Calculated properties

## O vacancy in amorphous In-Ga-Sn-Zn oxide (In:Ga:Sn:Zn = 2:1:1:2), 24 sampled sites that can trap electrons, Fermi level at the conduction band minimum
HISS results
remark: a learned potential made the glass; not checked against measurements
share of sites whose stable charge is +2: 54 %
share of sites whose stable charge is 0: 46 %

## oxygen vacancy in amorphous indium–tin oxide (In:Sn atomic ratio 1:1), 12 sampled sites that can trap electrons, Fermi level at the conduction band minimum
HSE results
remark: a learned potential made the glass; not checked against measurements
share of sites whose stable charge is +2: 83 %
share of sites whose stable charge is 0: 17 %